ScRuRhGa (space group F-43m) / LDA / elastic stiffness c44: 84.70 GPa / Poisson's ratio (Voigt–Reuss–Hill average): 0.320 / polycrystalline longitudinal sound velocity: 5.769 km/s / speed of sound (shear waves, polycrystal): 2.969 km/s / ΘD (elastic): 409.3 K
MoCuAl (space group I4mm) / PET-OMAD-S (machine-learned potential) / elastic stiffness c44: 101.5 GPa / Poisson's ratio (Voigt–Reuss–Hill average): 0.354 / polycrystalline longitudinal sound velocity: 5.637 km/s / speed of sound (shear waves, polycrystal): 2.676 km/s / ΘD (elastic): 374.7 K